TASK gives N_O+H near the a-SiO2/a-InGaZnO4 interface (model 2) (1.5 Å into the a-InGaZnO4 from interface 1) (remark: one site in one model; a metastable level in HSE06; the passivant doesn't stay bonded at the defect; a nearby site is lower; a lower state of another sort isn't counted; includes a wider rearrangement of the stack; an unsure charge correction; its depth differs with its charge; the same calculation in HSE06 missed its lab check) an E(+5/+4) − EV, with EV of amorphous InGaZnO4 of 1.08 eV.